Calculated properties

r²SCAN with HSE06 band edges predicts that the point defect S(O) in titanium(IV) oxide(B) (space group C2/m) (site 4i at 0.13 0 0.5, in the growth that favours it most) (remark: further charges may be stable) has an E_form at the VBM (q = +1) of -0.92 eV.

r²SCAN+rVV10 predicts that cubic Cu3VS4 (110)/orthorhombic MgSiN2 (010) has a work of separation per unit area of 0.81 J/m² and an interface dipole (ID) of 2.30 eV.

r²SCAN with spin–orbit coupling predicts that Zr3Fe2Ir (space group P4/mmm) has an orbital magnetic moment of iron with spins along c of 0.038 μB, an orbital magnetic moment of iridium with spins along c of 0.007 μB, a Fe orbital moment for magnetization along the a axis of 0.036 μB and an Ir orbital moment for magnetization along the a axis of 0.027 μB.

r²SCAN gives Sr3Al2ZrO9 (space group P-3m1) a Curie temp. of 169 K.